DFT results

| formula | symmetry | functional | result |
|---|---|---|---|
| Zn₂InAsO₆ | C2/c | r2SCAN | electrons per atom (filled shells, As 4s) 0.7; band centre from the valence band top (filled shells, As 4s) -9.42 eV; electrons per atom (filled shells, As 4p) 1.2; band centre from the valence band top (filled shells, As 4p) -5.36 eV; electrons per atom (filled shells, O 2p) 5.1; band centre from the valence band top (filled shells, O 2p) -2.63 eV |
| NiCoPdS4 | Imma | r2SCAN | electrons per atom (filled shells, S 3p) 4.5; band centre from the Fermi level (filled shells, S 3p) -4.39 eV |
| Sr₄Pd₄O₁₁ | Pm | r2SCAN | electrons per atom (filled shells, Pd 4d) 8.1; band centre from the valence band top (filled shells, Pd 4d) -3.50 eV; electrons per atom (filled shells, O 2p) 5.0; band centre from the valence band top (filled shells, O 2p) -2.66 eV |
| RhPd₂Pt₆ | C2/m | r2SCAN | electrons per atom (filled shells, Rh 4d) 8.2; band centre from the Fermi level (filled shells, Rh 4d) -2.50 eV; electrons per atom (filled shells, Pd 4d) 9.2; band centre from the Fermi level (filled shells, Pd 4d) -2.86 eV; electrons per atom (filled shells, Pt 5d) 8.9; band centre from the Fermi level (filled shells, Pt 5d) -3.36 eV |
| Ca₂Pt₂InGe₃ | Cm | r2SCAN | electrons per atom (filled shells, Ge 4s) 1.6; band centre from the Fermi level (filled shells, Ge 4s) -8.68 eV; electrons per atom (filled shells, Ge 4p) 3.0; band centre from the Fermi level (filled shells, Ge 4p) -3.44 eV |
| RbCrSnCl₆ | P312 | r2SCAN+U+rVV10 | electrons per atom (filled shells, Rb 4p) 6.0; band centre from the valence band top (filled shells, Rb 4p) -9.72 eV; electrons per atom (filled shells, Cr 3d) 4.4; band centre from the valence band top (filled shells, Cr 3d) -2.96 eV; electrons per atom (filled shells, Sn 5s) 2.0; band centre from the valence band top (filled shells, Sn 5s) -4.38 eV |
| Ca3PtSn3Bi2 | P-62m | r2SCAN+rVV10 | electrons per atom (filled shells, Pt 5d) 9.1; band centre from the Fermi level (filled shells, Pt 5d) -3.67 eV; electrons per atom (filled shells, Sn 5s) 1.6; band centre from the Fermi level (filled shells, Sn 5s) -7.16 eV; electrons per atom (filled shells, Sn 5p) 2.9; band centre from the Fermi level (filled shells, Sn 5p) -3.11 eV |
| Pd₃Cu₂Ga | Cmmm | r2SCAN | electrons per atom (filled shells, Ga 4p) 2.2; band centre from the Fermi level (filled shells, Ga 4p) -4.27 eV |
| La2Cd3Sn3 | Pmmm | r2SCAN | electrons per atom (filled shells, La 5d) 2.7; band centre from the Fermi level (filled shells, La 5d) -2.16 eV; electrons per atom (filled shells, La 4f) 0.2; band centre from the Fermi level (filled shells, La 4f) -1.25 eV; electrons per atom (filled shells, Cd 4d) 9.9; band centre from the Fermi level (filled shells, Cd 4d) -9.11 eV |
| Sc2W4Al3C3 | C2/c | r2SCAN | electrons per atom (filled shells, Sc 3d) 1.9; band centre from the Fermi level (filled shells, Sc 3d) -2.48 eV; electrons per atom (filled shells, W 5d) 4.9; band centre from the Fermi level (filled shells, W 5d) -3.62 eV; electrons per atom (filled shells, Al 3p) 2.4; band centre from the Fermi level (filled shells, Al 3p) -3.56 eV |
| Gd₅CuBi₃ | P6₃/mcm | r2SCAN+rVV10 | electrons per atom (filled shells, Gd 5d) 2.3; band centre from the Fermi level (filled shells, Gd 5d) -2.15 eV; electrons per atom (filled shells, Gd 4f) 7.0; band centre from the Fermi level (filled shells, Gd 4f) -5.82 eV; electrons per atom (filled shells, Cu 3d) 9.7; band centre from the Fermi level (filled shells, Cu 3d) -3.19 eV |
| Hf₈Ti₂FeSb₅ | I422 | r2SCAN | electrons per atom (filled shells, Hf 5d) 3.3; band centre from the Fermi level (filled shells, Hf 5d) -2.02 eV; electrons per atom (filled shells, Ti 3d) 3.0; band centre from the Fermi level (filled shells, Ti 3d) -1.29 eV; electrons per atom (filled shells, Fe 3d) 6.7; band centre from the Fermi level (filled shells, Fe 3d) -2.39 eV |
| Pd₈PtAl₂ | C2/m | r2SCAN | electrons per atom (filled shells, Pd 4d) 9.3; band centre from the Fermi level (filled shells, Pd 4d) -2.74 eV; electrons per atom (filled shells, Pt 5d) 9.0; band centre from the Fermi level (filled shells, Pt 5d) -3.27 eV; electrons per atom (filled shells, Al 3p) 2.0; band centre from the Fermi level (filled shells, Al 3p) -4.03 eV |
| C₁₂H₉BrN₂O₂S | P1̄ | r2SCAN+rVV10 | electrons per atom (filled shells, N 2p) 3.7; band centre from the valence band top (filled shells, N 2p) -6.37 eV; electrons per atom (filled shells, S 3p) 1.4; band centre from the valence band top (filled shells, S 3p) -8.59 eV; electrons per atom (filled shells, Br 4p) 5.0; band centre from the valence band top (filled shells, Br 4p) -3.24 eV |
| ZrTiAuIn | P4mm | r2SCAN | electrons per atom (filled shells, In 5s) 1.1; band centre from the Fermi level (filled shells, In 5s) -6.20 eV; electrons per atom (filled shells, In 5p) 2.4; band centre from the Fermi level (filled shells, In 5p) -2.97 eV |
| Ca₂LaMg₂ | Cmcm | r2SCAN | electrons per atom (filled shells, La 5d) 2.9; band centre from the Fermi level (filled shells, La 5d) -0.99 eV; electrons per atom (filled shells, La 4f) 0.1; band centre from the Fermi level (filled shells, La 4f) -0.53 eV |
| La₃IrIn | Cmmm | r2SCAN | electrons per atom (filled shells, La 5d) 2.2; band centre from the Fermi level (filled shells, La 5d) -1.95 eV; electrons per atom (filled shells, La 4f) 0.2; band centre from the Fermi level (filled shells, La 4f) -1.79 eV; electrons per atom (filled shells, Ir 5d) 7.9; band centre from the Fermi level (filled shells, Ir 5d) -2.90 eV |
| C₆H₁₆N₂O₆ | P2₁ | r2SCAN+rVV10 | electrons per atom (filled shells, N 2p) 3.8; band centre from the valence band top (filled shells, N 2p) -6.97 eV |
| dinickel boride | C2/m | r2SCAN | electrons per atom (filled shells, Ni 3d) 8.8; band centre from the Fermi level (filled shells, Ni 3d) -2.34 eV; electrons per atom (filled shells, B 2p) 2.8; band centre from the Fermi level (filled shells, B 2p) -5.30 eV |
| Cu2AuGa2 | C2/m | r2SCAN | electrons per atom (filled shells, Cu 3d) 9.7; band centre from the Fermi level (filled shells, Cu 3d) -3.37 eV; electrons per atom (filled shells, Au 5d) 9.6; band centre from the Fermi level (filled shells, Au 5d) -5.00 eV; electrons per atom (filled shells, Ga 4s) 1.3; band centre from the Fermi level (filled shells, Ga 4s) -6.58 eV |
| C₁₄H₁₁N₃O₄ | P2₁ | r2SCAN+rVV10 | electrons per atom (filled shells, C 2p) 2.7; band centre from the valence band top (filled shells, C 2p) -4.72 eV; electrons per atom (filled shells, H 1s) 0.7; band centre from the valence band top (filled shells, H 1s) -6.13 eV; electrons per atom (filled shells, O 2p) 4.5; band centre from the valence band top (filled shells, O 2p) -3.02 eV |
| RhIr₃Si₄ | Pm | r2SCAN | electrons per atom (filled shells, Rh 4d) 8.4; band centre from the Fermi level (filled shells, Rh 4d) -3.30 eV; electrons per atom (filled shells, Ir 5d) 8.1; band centre from the Fermi level (filled shells, Ir 5d) -3.72 eV; electrons per atom (filled shells, Si 3p) 2.7; band centre from the Fermi level (filled shells, Si 3p) -4.81 eV |
| CoAu5Zn6 | C2/m | r2SCAN | electrons per atom (filled shells, Co 3d) 7.9; band centre from the Fermi level (filled shells, Co 3d) -2.41 eV; electrons per atom (filled shells, Au 5d) 9.8; band centre from the Fermi level (filled shells, Au 5d) -5.25 eV; electrons per atom (filled shells, Zn 3d) 10; band centre from the Fermi level (filled shells, Zn 3d) -7.87 eV |
| In₃NpBr₇ | Cm | r2SCAN+U | electrons per atom (filled shells, Br 4p) 5.3; band centre from the valence band top (filled shells, Br 4p) -2.43 eV |